{"compound": "TaNiSi", "space_group": "Pnma", "method": "DFT (r2SCAN)", "average volume per atom [Å³/atom]": 13.2}
{"compound": "Bi4PdRh", "space_group": "P4/mmm", "method": "r2SCAN+SOC", "average volume per atom [Å³/atom]": 25.9}
{"compound": "BaCaSi", "space_group": "Pnma", "method": "r2SCAN+rVV10", "average volume per atom [Å³/atom]": 32.6}
{"compound": "AgZn3Cu2Y6", "space_group": "I4mm", "method": "r2SCAN+D3(BJ)", "average volume per atom [Å³/atom]": 21.8}